{"compound": "RuIr", "space_group": "P-6m2", "system": "neutral antisite Ru on the Ir sublattice, supercell of 36 atoms", "method": "PBEsol", "mean outward shift of the defect site's first shell of neighbours [Å]": -0.011, "largest shift of a host atom [Å]": 0.012}
{"compound": "MoSi4C5", "space_group": "R3m", "system": "neutral C-on-Si antisite (site 4 of 4), 40-atom cell", "method": "PBEsol", "mean outward shift of the defect site's first shell of neighbours [Å]": -0.223, "largest shift of a host atom [Å]": 0.367}
{"compound": "Mg₂Zn₃S₅", "space_group": "Cm", "system": "neutral antisite Mg on the Zn sublattice (site 3 of 3), supercell of 30 atoms", "method": "PBEsol", "mean outward shift of the defect site's first shell of neighbours [Å]": 0.087, "largest shift of a host atom [Å]": 0.090}
{"compound": "Ta3TiC4", "space_group": "P4/mmm", "system": "neutral Ta vacancy (site 2 of 2), 32-atom cell", "method": "PBEsol", "mean outward shift of the defect site's first shell of neighbours [Å]": 0.027, "largest shift of a host atom [Å]": 0.070}
{"compound": "Al2AsSb", "space_group": "R3m", "system": "neutral Sb-on-Al antisite (next to 3 As and 1 Sb), 28-atom cell", "method": "PBE", "mean outward shift of the defect site's first shell of neighbours [Å]": 0.261, "largest shift of a host atom [Å]": 0.333}
{"compound": "InGaN₂", "space_group": "P3m1", "system": "neutral N vacancy (next to 1 Ga and 3 In), supercell of 36 atoms", "method": "PBEsol", "mean outward shift of the defect site's first shell of neighbours [Å]": -0.084, "largest shift of a host atom [Å]": 0.168}
{"compound": "Ti3NbC2", "space_group": "Imm2", "system": "neutral Ti vacancy (site 3 of 3), 24-atom cell", "method": "r2SCAN", "mean outward shift of the defect site's first shell of neighbours [Å]": 0.056, "largest shift of a host atom [Å]": 0.084}
{"compound": "ZrPtGe₂", "space_group": "Pmn2₁", "system": "neutral antisite Pt on the Ge sublattice (9-fold site), supercell of 32 atoms", "method": "PBEsol", "mean outward shift of the defect site's first shell of neighbours [Å]": -0.024, "largest shift of a host atom [Å]": 0.265}
{"compound": "Sn₃Ge₄Si₅", "space_group": "P3m1", "system": "neutral Si vacancy (site 2 of 5), supercell of 36 atoms", "method": "r2SCAN", "mean outward shift of the defect site's first shell of neighbours [Å]": -0.480, "largest shift of a host atom [Å]": 2.142}
{"compound": "molybdenum monoarsenide", "space_group": "P6₃/mmc", "system": "neutral Mo vacancy (site 2 of 2), supercell of 32 atoms", "method": "r2SCAN", "mean outward shift of the defect site's first shell of neighbours [Å]": -0.075, "largest shift of a host atom [Å]": 0.076}
{"compound": "InGaS₂", "space_group": "R3m", "system": "neutral S vacancy (next to 3 Ga), supercell of 28 atoms", "method": "PBE+D3(BJ)", "mean outward shift of the defect site's first shell of neighbours [Å]": -0.222, "largest shift of a host atom [Å]": 0.247}
{"compound": "TaCuAl", "space_group": "Amm2", "system": "neutral Al vacancy (next to 2 Al, 4 Cu and 6 Ta), supercell of 36 atoms", "method": "r2SCAN", "mean outward shift of the defect site's first shell of neighbours [Å]": -0.040, "largest shift of a host atom [Å]": 0.151}